Computed values

KHS [P21/m] (+2.4% biaxial strain in the (001) plane) was studied in DFT (r2SCAN) (remark: without LO-TO splitting), where its highest phonon wavenumber at q = 0 (without LO–TO splitting) equals 2651 cm-1. Within hybrid DFT (HSE06), tetragonal intermetallic CrFeIr2 [I-4m2, No. 119] is found to have a net magnetization of 1.48 μB/atom. Within PET-OMAD-S (machine-learned potential), tetragonal CsLi2TeCl [I4mm, No. 107] is found to have a volume per atom of 28.5 A^3/atom. Si7C [Pmm2] (-1.6% uniaxial strain along [100]) was studied in HSE03, where its calculated band gap equals 0.00 eV.